Computed values

r2SCAN run on rhombohedral In4LaSc2Y [R-3m] finished: shear modulus = 22.0 GPa, Young's modulus = 58.9 GPa, Poisson ratio = 0.34, density = 6.29 g/cm³, hydrostatic bulk modulus = 62.0 GPa, universal anisotropy index = 7.0
r2SCAN run on trigonal Fe8HfNb3 [P3m1] finished: shear modulus = 92.8 GPa, Young's modulus = 235 GPa, Poisson ratio = 0.27, density = 8.98 g/cm³, hydrostatic bulk modulus = 167 GPa, universal anisotropy index = 0.13
r2SCAN run on hexagonal MnRhSn [P6_3/mmc] finished: shear modulus = 39.5 GPa, Young's modulus = 108 GPa, Poisson ratio = 0.37, density = 9.22 g/cm³, hydrostatic bulk modulus = 138 GPa, universal anisotropy index = 1.4
r2SCAN run on tetragonal In4PdZr5 [P4/mmm] finished: shear modulus = 50.4 GPa, Young's modulus = 131 GPa, Poisson ratio = 0.29, density = 8.01 g/cm³, hydrostatic bulk modulus = 106 GPa, universal anisotropy index = 0.61